## the gas-phase oxygen transfer Rh(C2H4)2(acac) + N2O → RhO(C2H4)2(acac) + N2, acac: acetylacetonate
PBE0-D3(BJ)//ωB97X-D3(BJ) results
remark: the same calculation in ωB97M-V missed its lab check on activation energies; spin-contaminated; a far lower saddle may exist
activation enthalpy at 298 K (from separated reactants, singlet path): 182.5 kJ/mol

## gas-phase reaction MoO2Br2 + Si(NH2)4 → MoO2(NH2)Br + SiBr(NH2)3, second reactant: a molecular model of an amino group; surface modeled: silicon nitride
r²SCAN-D4//ωB97X-D3(BJ) (ωB97X-V for some structures) results
remark: not checked against measurements; the saddle lies below the separated products; another of the model's groups binds in the highest saddle, which may lie too low; a lower saddle may exist
activation enthalpy at 298 K (from separated reactants, singlet path): -0.9 kJ/mol